PBEsol ΔSCF on HSE06 geometries predicts that a Hf atom (bonded to 1 H at 1.95 Å and 7 O at 2.02 to 2.35 Å; bonded to the added H; 1.0 Å into the orthorhombic HfO2 from the interface) at interstitial H (charge -1; 1.1 Å into the orthorhombic HfO2 from the interface) in a stack of interface model of orthorhombic HfO<sub>2</sub>(100) on a-SiO<sub>2</sub> (remark: atoms' shifts narrowly missed their lab check; one small model of the interface; the frozen core made Hf's shifts 21% too large in test molecules) has a Hf 4f core-level shift relative to the same atom in the defect-free structure of -0.64 eV, a Hf 4f ΔBE, initial-state part (with defect minus without, same atom) of -0.52 eV and a final-state contribution to the Hf 4f core-level shift relative to the same atom without the defect of -0.12 eV.